First-principles data

Hartree-Fock run on orthorhombic BaAl2Se2Te2 in No. 66, Se-site P, 1 in 8 (remark: doubtful: the run may have ended in a false, metastable or unconverged electronic or spin state) finished: total spin magnetic moment of the cell = 0.500 μB, largest on-site spin moment = 0.269 μB
r²SCAN run on tetragonal Mg2YGe2 in No. 139, Y-site La, 1 in 5 finished: substitution energy E_sub = -0.56 eV